Crystal	Symmetry	System	Theory	Remark	Result	experimental value
CaLaAuGa	F-43m	-	vdW-DF-C09	-	density of states within about 0.2 eV of the Fermi level 0.632 states/eV per atom; mean Fermi velocity 4.880 10⁵ m/s; shear modulus (Hill average) 25.45 GPa; Young's modulus (Hill average) 67.32 GPa; elastic constant C11 83.18 GPa; elastic constant C12 53.22 GPa	-
monoclinic SrZrP2O8	C2/m	-	r²SCAN	-	mean distance from the Sr site to its 6 nearest neighbours 2.626 Å	-
rhombohedral GeSi3	R3m	+0.8% biaxial strain parallel to (0001)	r²SCAN	-	calculated band gap 0.72 eV	-
tetragonal Ag2ScBO4	I-4	under +3.6% shear between [100] and [001]	GGA-PBEsol	-	static dielectric constant 11.1	-
Y2Mn2Ga	Cmmm	-	r²SCAN	-	volume 19.6 Å³/atom	-
orthorhombic Cu2HgGeS2Te2	Fmm2	-	GGA-PBEsol	-	elastic Debye temperature 216.2 K	-
monoclinic Pb2Sn2Se2TeS	Cm	-	vdW-DF2	-	shear modulus (Hill average) 11.01 GPa; Young's modulus (Hill average) 28.85 GPa; highest zone-centre vibration of the computed cell 171.5 cm⁻¹; Poisson's ratio (Hill average) 0.310; longitudinal speed of sound in a polycrystal 2.584 km/s; transverse speed of sound in a polycrystal 1.356 km/s	-
hexagonal TlGaSSe	P6_3mc	+3.6% biaxial strain parallel to (0001)	rVV10	without LO-TO splitting	highest zone-center phonon 232 cm-1	-
trigonal Mg2SeI2	P-3m1	-	HSE06+D3(BJ)	-	calculated band gap 3.35 eV	-
rhombohedral TaNbCuAl3	R3m	-	vdW-DF3-opt2	-	lowest optical phonon at the zone centre (negative if imaginary) 119.3 cm⁻¹	-
orthorhombic V3CN2	Immm	-	r²SCAN	-	volume 8.7 Å³/atom	-
rhombohedral CaSb2HfO6	R3	-	GGA-PBEsol	doubtful	birefringence (extraordinary less ordinary index) -0.093	-
orthorhombic-I HfO2	Pbca	-	MACE-MPA-0 (machine-learned potential)	-	formation energy -3.71 eV/atom	HfO2 (monoclinic, P21/c): formation enthalpy = -1144.7 kJ/mol (298 K)
rhombohedral CuSiAsSe	R3m	in the unit cell of CuSiAsS	TPSS	-	density of states within about 0.2 eV of the Fermi level 0.102 states/eV per atom	-
tetragonal CaGaIn5	P4/mmm	-	vdW-DF	doubtful: it includes the strain energy of another functional's geometry	formation energy -0.11 eV/atom	-
tetragonal ScPtCu	I4mm	-	TM	-	formation energy -0.65 eV/atom	-
orthorhombic K2TeS2	Cmc2_1	in the unit cell of Rb2TeS2	PET-OMat-S (machine-learned potential)	without LO-TO splitting	highest zone-center phonon 325 cm-1	-
tetragonal Ti3MoSi2	P4/mmm	-	HISS	-	calculated band gap 0.00 eV	-
rhombohedral Cd7S4Te3	R3m	-	Stillinger-Weber (force field)	-	lowest optical phonon at the zone centre (negative if imaginary) 28.26 cm⁻¹	-
tetragonal AgCuPS4	I-4	-	PET-OMAD-S (machine-learned potential)	-	bulk modulus 44 GPa	-
ZnYSn2	I4/mmm	-	MS-PBEl	-	density of states within about 0.2 eV of the Fermi level 0.381 states/eV per atom; mean Fermi velocity 8.591 10⁵ m/s	-
V4Se4BrCl3	Cm	-	LDA	-	magnetic moment 0.67 μB/atom	-
tetragonal AgAlTe2	P-4m2	-	GGA-PBEsol	doubtful	static dielectric constant 11.4	-
TaNiGa	F-43m	+2% biaxial strain in the (001) plane	PET-OMat-S (machine-learned potential)	without LO-TO splitting	highest zone-center phonon 255 cm-1	-
tetragonal YOs2Al2B	P4/mmm	-	PET-OMat-S (machine-learned potential)	-	volume 16.2 Å³/atom	-
AgZn2GaSe4	I-42m	-1.2% uniaxial strain along [110]	HSE	-	mean transverse strain 0.380 %	-
rhombohedral NaRhSe2	R-3m	-	MACE-MPA-0 (machine-learned potential)	-	lowest optical phonon at the zone centre (negative if imaginary) 105.7 cm⁻¹	-
orthorhombic PdPt5Ag2	Immm	under uniaxial strain of +1.6% in the [001] direction	r²SCAN	-	volume 15.6 Å³/atom	-
tetragonal BaPt2In2	I4/mmm	external pressure of 3 GPa	LDA	-	density of states within about 0.2 eV of the Fermi level 0.574 states/eV per atom	-
cubic MgHfNiZn	F-43m	in the unit cell of MgHfPtZn	revTPSS	-	density of states within about 0.2 eV of the Fermi level 0.577 states/eV per atom; mean Fermi velocity 3.971 10⁵ m/s; largest spin moment on one atom 0.000 μB	-
rhombohedral BeZnSeTe	R3m	-	GGA-PBEsol	-	lowest optical phonon at the zone centre (negative if imaginary) 60.98 cm⁻¹; mean lattice thermal conductivity at 300 K 20.88 W/(m K); lattice thermal conductivity across the c axis at 300 K 22.48 W/(m K); mean lattice thermal conductivity at 300 K with a single isotope of each element 22.86 W/(m K)	-
trigonal Ge3Ga3Sb3SeS2	P31m	under uniaxial strain of -1% in the [11-20] direction	HISS	-	calculated smallest direct gap 1.002 eV	-